DD-PBE0 on HSE06 geometries gives Ge on Al's site next to S on N's site in wurtzite AlN (P63mc) (charge +1, spin 1/2, about Cs symmetry, nucleus: Al with 4 N at 1.88 to 1.92 Å, 2.67 Å from the atom with the most spin, mean of 2 alike) (remark: this charge is never the stable one; the isotropic part lacks core polarization) a ²⁷Al isotropic hyperfine coupling constant of -12.5 MHz and a ²⁷Al anisotropic hyperfine constant b (A∥ = a + 2b) of 2.99 MHz.
PBEsol on HSE06 geometries gives Zr substituting for Al paired with F substituting for O in alpha-alumina (charge -1, spin 1/2, about C1 symmetry, nucleus: Al with 5 O at 1.89 to 2.05 Å, 3.06 Å from the atom with the most spin) (remark: the isotropic part lacks core polarization) a ²⁷Al isotropic hyperfine coupling constant of -18.1 MHz and a ²⁷Al anisotropic hyperfine constant b (A∥ = a + 2b) of 2.32 MHz.